Calculated properties

An O atom (neighbours Ga at 1.84 Å (which has 4 O), Zn at 1.95 Å (4 O), In at 2.07 Å (5 O)) in InGaZnO4 in the amorphous state (defect-free quenched configuration #2, spectral broadening 1 eV, measured ZnO peak used as the energy calibration standard) was studied in LAK with a full core hole on r²SCAN geometries (remark: not checked against measurements; a learned potential made the glass), where its O K-edge XANES peak height (absolute cross section, peak 1 of 4) equals 0.80 Mb, its maximum cross-section σ_max of O K-edge absorption peak 2 of 4 equals 0.98 Mb, its oxygen K-edge X-ray absorption cross section at peak 3 of 4 equals 0.40 Mb and its cross section at the 4th of 4 maxima in the O K-edge XANES equals 0.46 Mb.
Within LAK with a full core hole on r²SCAN geometries, an O atom (neighbours Ga at 1.87 Å (which has 4 O), Zn at 1.98 Å (4 O), In at 2.14 Å (5 O), Zn at 2.31 Å (4 O)) in non-crystalline In–Ga–Zn oxide with [In]:[Ga]:[Zn] = 5:1:3 (defect-free quenched configuration #4, spectral broadening 1 eV, measured ZnO peak used as the energy calibration standard) (remark: not checked against measurements; a learned potential made the glass) is found to have an O K-edge XANES peak height (absolute cross section, peak 1 of 2) of 1.29 Mb and a maximum cross-section σ_max of O K-edge absorption peak 2 of 2 of 0.39 Mb.
An O atom (neighbours Zn at 1.98 Å (which has 4 O), Zn at 2.03 Å (4 O), In at 2.15 Å (5 O), In at 2.28 Å (4 O); 2.82 Å from the defect) at an O vacancy (charge 0; the missing O was bonded to 2 In and 2 Zn; nearest metals In at 2.1 Å, Zn at 2.1 Å, Zn at 2.6 Å, In at 3.2 Å and In at 3.5 Å) in non-crystalline In–Ga–Zn oxide with [In]:[Ga]:[Zn] = 4:2:3 (broadening width 1 eV, energies corrected to reproduce the experimental peak in ZnO) was studied in r²SCAN with a full core hole (remark: not checked against measurements; a learned potential made the glass; it may ionize in a larger cell; includes a lasting rearrangement of the glass), where its O K-edge XANES peak height (absolute cross section, peak 1 of 3) equals 0.86 Mb, its maximum cross-section σ_max of O K-edge absorption peak 2 of 3 equals 0.97 Mb and its oxygen K-edge X-ray absorption cross section at peak 3 of 3 equals 0.76 Mb.
An O atom (neighbours Ga at 1.88 Å (which has 5 O), Ga at 1.92 Å (5 O), Ga at 1.96 Å (5 O)) in Ga2O3 in the amorphous state (defect-free quenched configuration #4, spectral broadening 1 eV, measured ZnO peak used as the energy calibration standard) was studied in r²SCAN with half a core hole (remark: not checked against measurements; a learned potential made the glass), where its O K-edge XANES peak height (absolute cross section, peak 1 of 3) equals 1.26 Mb, its maximum cross-section σ_max of O K-edge absorption peak 2 of 3 equals 0.76 Mb and its oxygen K-edge X-ray absorption cross section at peak 3 of 3 equals 0.96 Mb.
Within r²SCAN with a full core hole, an O atom (of a hydroxyl; neighbours Ga at 1.95 Å (which has 4 O), Zn at 2.01 Å (4 O), In at 2.35 Å (5 O); H at 0.981 Å; 0.98 Å from the defect) at interstitial H (charge +1; as a hydroxyl; nearest metals Ga at 2.5 Å, Zn at 2.6 Å, Zn at 2.6 Å, Ga at 2.7 Å and In at 2.7 Å) in non-crystalline In–Ga–Zn oxide with [In]:[Ga]:[Zn] = 1:1:2 (broadening width 1 eV, energies corrected to reproduce the experimental peak in ZnO) (remark: not checked against measurements; a learned potential made the glass) is found to have an O K-edge XANES peak height (absolute cross section, peak 1 of 2) of 1.20 Mb and a maximum cross-section σ_max of O K-edge absorption peak 2 of 2 of 1.54 Mb.
Within LAK with a full core hole on r²SCAN geometries, an O atom (neighbours Ga at 2.01 Å (which has 5 O), In at 2.20 Å (5 O), In at 2.20 Å (5 O), In at 2.27 Å (5 O)) in amorphous In-Ga-Zn oxide (In:Ga:Zn = 3:1:1) (defect-free, quenched sample 3, 1 eV broadening, energy scale calibrated to ZnO's measured peak) (remark: not checked against measurements; a learned potential made the glass) is found to have an O K-edge XANES peak height (absolute cross section, peak 1 of 3) of 0.97 Mb, a maximum cross-section σ_max of O K-edge absorption peak 2 of 3 of 0.67 Mb and an oxygen K-edge X-ray absorption cross section at peak 3 of 3 of 0.43 Mb.
Within r²SCAN with a full core hole, an O atom (of a hydroxyl; neighbours Zn at 2.06 Å (which has 5 O), Ga at 2.08 Å (5 O), In at 2.12 Å (6 O); H at 0.997 Å; 1.0 Å from the defect) at interstitial H (charge +1; as a hydroxyl; nearest metals Zn at 2.5 Å, Ga at 2.5 Å, In at 2.6 Å, Ga at 2.7 Å and In at 2.8 Å) in amorphous In-Ga-Zn oxide (In:Ga:Zn = 2:1:1) (1 eV broadening, energy scale calibrated to ZnO's measured peak) (remark: not checked against measurements; a learned potential made the glass) is found to have an O K-edge XANES peak height (absolute cross section, peak 1 of 2) of 1.24 Mb and a maximum cross-section σ_max of O K-edge absorption peak 2 of 2 of 1.30 Mb.
An O atom (of a hydroxyl; neighbours In at 2.13 Å (which has 6 O), Ga at 2.20 Å (5 O), In at 2.25 Å (5 O); H at 0.972 Å; 0.97 Å from the defect) at interstitial H (charge +1; as a hydroxyl; nearest metals In at 2.8 Å, Ga at 2.9 Å, In at 2.9 Å, In at 3.1 Å and In at 3.1 Å) in amorphous ternary oxide containing indium and gallium in a mole ratio of 3 to 1 (broadening width 1 eV, energies corrected to reproduce the experimental peak in ZnO) was studied in r²SCAN with half a core hole (remark: not checked against measurements; a learned potential made the glass; includes a lasting rearrangement of the glass), where its O K-edge XANES peak height (absolute cross section, peak 1 of 3) equals 0.82 Mb, its maximum cross-section σ_max of O K-edge absorption peak 2 of 3 equals 1.26 Mb and its oxygen K-edge X-ray absorption cross section at peak 3 of 3 equals 0.88 Mb.
An O atom (of a hydroxyl; neighbours Ga at 2.03 Å (which has 5 O), Ga at 2.05 Å (5 O), Zn at 2.22 Å (5 O); H at 0.981 Å; 0.98 Å from the defect) at interstitial H (charge +1; as a hydroxyl; nearest metals Ga at 2.4 Å, Ga at 2.4 Å, Zn at 2.4 Å, Ga at 2.7 Å and Zn at 2.9 Å) in non-crystalline In–Ga–Zn oxide with [In]:[Ga]:[Zn] = 1:2:1 (broadening width 1 eV, energies corrected to reproduce the experimental peak in ZnO) was studied in LAK with a full core hole on r²SCAN geometries (remark: not checked against measurements; a learned potential made the glass), where its O K-edge XANES peak height (absolute cross section, peak 1 of 3) equals 1.26 Mb, its maximum cross-section σ_max of O K-edge absorption peak 2 of 3 equals 0.88 Mb and its oxygen K-edge X-ray absorption cross section at peak 3 of 3 equals 0.97 Mb.
An O atom (of a hydroxyl; neighbours Zn at 1.98 Å (which has 4 O), In at 2.28 Å (5 O); H at 0.987 Å; 0.99 Å from the defect) at interstitial H (charge +1; as a hydroxyl; nearest metals Zn at 2.3 Å, In at 2.7 Å, Zn at 2.7 Å, Zn at 2.8 Å and In at 2.8 Å) in amorphous In-Zn oxide (In:Zn = 1:3) (1 eV broadening, energy scale calibrated to ZnO's measured peak) was studied in r²SCAN with a full core hole (remark: not checked against measurements; a learned potential made the glass), where its O K-edge XANES peak height (absolute cross section, peak 1 of 2) equals 0.69 Mb and its maximum cross-section σ_max of O K-edge absorption peak 2 of 2 equals 1.46 Mb.
Within LAK with a full core hole on r²SCAN geometries, an O atom (neighbours Ga at 1.82 Å (which has 4 O), Zn at 1.98 Å (5 O), In at 2.05 Å (5 O)) in amorphous In-Ga-Zn oxide (In:Ga:Zn = 1:3:2) (defect-free, quenched sample 3, 1 eV broadening, energy scale calibrated to ZnO's measured peak) (remark: not checked against measurements; a learned potential made the glass) is found to have an O K-edge XANES peak height (absolute cross section, peak 1 of 4) of 1.16 Mb, a maximum cross-section σ_max of O K-edge absorption peak 2 of 4 of 0.84 Mb, an oxygen K-edge X-ray absorption cross section at peak 3 of 4 of 0.42 Mb and a cross section at the 4th of 4 maxima in the O K-edge XANES of 0.44 Mb.
An O atom (neighbours In at 2.11 Å (which has 5 O), In at 2.18 Å (6 O), In at 2.18 Å (6 O), In at 2.46 Å (6 O)) in non-crystalline In–Ga–Zn oxide with [In]:[Ga]:[Zn] = 2:1:2 (defect-free quenched configuration #2, spectral broadening 1 eV, measured ZnO peak used as the energy calibration standard) was studied in r²SCAN with half a core hole (remark: not checked against measurements; a learned potential made the glass), where its O K-edge XANES peak height (absolute cross section, peak 1 of 3) equals 1.38 Mb, its maximum cross-section σ_max of O K-edge absorption peak 2 of 3 equals 0.94 Mb and its oxygen K-edge X-ray absorption cross section at peak 3 of 3 equals 0.82 Mb.
Within r²SCAN with half a core hole, an O atom (neighbours Zn at 1.88 Å (which has 4 O), Zn at 2.00 Å (5 O), In at 2.13 Å (7 O), Zn at 2.32 Å (5 O)) in non-crystalline In–Ga–Zn oxide with [In]:[Ga]:[Zn] = 5:1:6 (defect-free quenched configuration #1, spectral broadening 1 eV, measured ZnO peak used as the energy calibration standard) (remark: not checked against measurements; a learned potential made the glass) is found to have an O K-edge XANES peak height (absolute cross section, peak 1 of 2) of 1.05 Mb and a maximum cross-section σ_max of O K-edge absorption peak 2 of 2 of 0.88 Mb.
Within LAK with a full core hole on r²SCAN geometries, an O atom (neighbours Zn at 1.92 Å (which has 4 O), Zn at 1.98 Å (4 O), In at 2.03 Å (5 O)) in amorphous In-Ga-Zn oxide (In:Ga:Zn = 1:3:6) (defect-free, quenched sample 4, rearranged to a lower form, 1 eV broadening, energy scale calibrated to ZnO's measured peak) (remark: not checked against measurements; a learned potential made the glass) is found to have an O K-edge XANES peak height (absolute cross section, peak 1 of 4) of 0.77 Mb, a maximum cross-section σ_max of O K-edge absorption peak 2 of 4 of 0.87 Mb, an oxygen K-edge X-ray absorption cross section at peak 3 of 4 of 0.42 Mb and a cross section at the 4th of 4 maxima in the O K-edge XANES of 0.41 Mb.
An O atom (neighbours In at 2.06 Å (which has 5 O), In at 2.09 Å (5 O), In at 2.11 Å (5 O)) in non-crystalline In–Ga–Zn oxide with [In]:[Ga]:[Zn] = 4:1:1 (defect-free quenched configuration #1, spectral broadening 1 eV, measured ZnO peak used as the energy calibration standard) was studied in r²SCAN with a full core hole (remark: not checked against measurements; a learned potential made the glass), where its O K-edge XANES peak height (absolute cross section, peak 1 of 2) equals 0.80 Mb and its maximum cross-section σ_max of O K-edge absorption peak 2 of 2 equals 0.72 Mb.